At the DFT (r2SCAN) level, AuLa₃Ge₃ (Imm2) shows a field gradient Vzz (Au) of 30.3 ×10²¹ V/m², a field gradient's asymmetry (Au) of 0.13, a quadrupole coupling size (Au) of 401 MHz and a highest NQR line (Au) of 201 MHz.